When CaMnSe2 [I4_1/amd, No. 141] is calculated with BLYP (remark: doubtful: it includes the strain energy of another functional's geometry), the ΔH_f is -1.23 eV/atom. We ran PBEsol on B2GaSb3 [P3m1, No. 156] and found that its ΔH_f is 0.35 eV/atom. When C2SiTi [P3m1, No. 156] is calculated with optB88-vdW (remark: doubtful: it includes the strain energy of another functional's geometry), the ΔH_f is -0.23 eV/atom. We ran WC on Fe2NiPt [Pmmm, No. 47] (remark: doubtful: it includes the strain energy of another functional's geometry) and found that its ΔH_f is -0.12 eV/atom.